According to r2SCAN, GeMgS2 (R-3m) has a crystal density of 3.529 g/cm³, an average nearest-neighbour interatomic distance of 2.644 angstrom, a cell parameter a of 3.770 angstrom, a lattice constant c of 18.48 angstrom and an average distance from the S site to its 6 nearest neighbors of 2.667 angstrom. At the HSE06 level, B3InN4 (P-43m) (biaxially strained by +1% in the (111) plane) shows a computed E_gap of 4.56 eV. According to PBEsol, SnTi2 (P-62m) has a ρλ figure of merit for c-axis transport of 25.28 10⁻¹⁶ Ω m². According to LDA, yttrium fluoroselenide (P4/nmm) (remark: doubtful) has a static dielectric constant κ of 16.2.